First-principles data

Sc3Co2Al4 (P-6), spins alternating (0001) planes
functional: PBEsol
magnetization M: 0.06 μ_B/atom